Simulation summary

Crystal, Space group, Method, Remark, Result
LaYO2Te, I4mm, MACE-MPA-0 (machine-learned potential), -, elastic modulus C44 21.37 GPa; ν_VRH 0.314; isotropic aggregate VP 4.671 km s⁻¹; aggregate shear-wave velocity VS 2.433 km s⁻¹; Debye temperature ΘD from the average sound velocity 295.0 K
2H-SiGe, -, DFT (PBEsol), -, elastic modulus C44 44.40 GPa; ν_VRH 0.221; isotropic aggregate VP 6.333 km s⁻¹; aggregate shear-wave velocity VS 3.790 km s⁻¹; Debye temperature ΘD from the average sound velocity 449.6 K
SrRu2O6, "P-31m, No. 162", DFT (PBEsol), -, elastic modulus C44 38.16 GPa; ν_VRH 0.329; isotropic aggregate VP 5.372 km s⁻¹; aggregate shear-wave velocity VS 2.711 km s⁻¹; Debye temperature ΘD from the average sound velocity 380.2 K
ZrTiAg, P4/nmm, PET-OMat-S (machine-learned potential), -, elastic modulus C44 45.63 GPa; ν_VRH 0.351; isotropic aggregate VP 4.480 km s⁻¹; aggregate shear-wave velocity VS 2.145 km s⁻¹; Debye temperature ΘD from the average sound velocity 267.5 K
TiAg2, P6/mmm, EAM (force field), -, elastic modulus C44 16.20 GPa; ν_VRH 0.376; isotropic aggregate VP 4.388 km s⁻¹; aggregate shear-wave velocity VS 1.957 km s⁻¹; Debye temperature ΘD from the average sound velocity 251.9 K
Zr2PdAl3, P63/mmc, EAM (force field), doubtful: it relaxed to a cell whose proportions differ from the given one's by over 8%, elastic modulus C44 28.02 GPa; ν_VRH 0.383; isotropic aggregate VP 5.418 km s⁻¹; aggregate shear-wave velocity VS 2.357 km s⁻¹; Debye temperature ΘD from the average sound velocity 300.8 K
WCo4Al, "P-3m1, No. 164", EAM (force field), -, elastic modulus C44 43.32 GPa; ν_VRH 0.342; isotropic aggregate VP 5.053 km s⁻¹; aggregate shear-wave velocity VS 2.478 km s⁻¹; Debye temperature ΘD from the average sound velocity 351.4 K
BaSrRhGe, R3m, PET-MAD-S 1.6 (machine-learned potential), -, elastic modulus C44 2.03 GPa; ν_VRH 0.353
Rh2Co5, R-3m, SevenNet-l3i5 (machine-learned potential), -, elastic modulus C44 85.50 GPa; ν_VRH 0.332; isotropic aggregate VP 6.055 km s⁻¹; aggregate shear-wave velocity VS 3.037 km s⁻¹; Debye temperature ΘD from the average sound velocity 444.5 K
NiGaSnSiO6, R3, PET-OMat-S (machine-learned potential), -, elastic modulus C44 60.51 GPa; ω_max(Γ) of the simulation cell 691.5 1/cm; ν_VRH 0.303; isotropic aggregate VP 6.440 km s⁻¹; aggregate shear-wave velocity VS 3.426 km s⁻¹; Debye temperature ΘD from the average sound velocity 524.1 K
Zn2STe, "I-42d, No. 122", Stillinger-Weber (force field), -, elastic modulus C44 44.19 GPa; ν_VRH 0.332; isotropic aggregate VP 5.241 km s⁻¹; aggregate shear-wave velocity VS 2.630 km s⁻¹; Debye temperature ΘD from the average sound velocity 303.7 K
Hf2FePdSb2, "I-42d, No. 122", PET-OMat-S (machine-learned potential), -, elastic modulus C44 67.44 GPa; ω_max(Γ) of the simulation cell 250.6 1/cm; ν_VRH 0.285; isotropic aggregate VP 4.621 km s⁻¹; aggregate shear-wave velocity VS 2.532 km s⁻¹; Debye temperature ΘD from the average sound velocity 309.8 K
AgIn2SbTe2, I-4m2, DFT (PBEsol), -, elastic modulus C44 21.49 GPa; ν_VRH 0.337; isotropic aggregate VP 3.324 km s⁻¹; aggregate shear-wave velocity VS 1.647 km s⁻¹; Debye temperature ΘD from the average sound velocity 170.6 K
InSiTe3, "P-31m, No. 162", r²SCAN+rVV10, -, elastic modulus C44 8.27 GPa; ν_VRH 0.255
Na3YCl6, R-3, r2SCAN meta-GGA, -, elastic modulus C44 13.63 GPa; ν_VRH 0.303; isotropic aggregate VP 4.017 km s⁻¹; aggregate shear-wave velocity VS 2.135 km s⁻¹; Debye temperature ΘD from the average sound velocity 238.6 K
Pt6Ga8Si, "R-3, No. 148", PET-MAD-S 1.6 (machine-learned potential), -, elastic modulus C44 50.02 GPa; ν_VRH 0.363; isotropic aggregate VP 4.087 km s⁻¹; aggregate shear-wave velocity VS 1.895 km s⁻¹; Debye temperature ΘD from the average sound velocity 250.9 K